orthorhombic BaF3 (Pmmn) by r2SCAN meta-GGA → elastic stiffness constant C11 99.6 GPa, elastic stiffness constant C12 45.3 GPa, elastic stiffness constant C13 43.5 GPa, elastic stiffness constant C22 87.4 GPa, elastic stiffness constant C23 53.8 GPa, elastic stiffness constant C33 64.6 GPa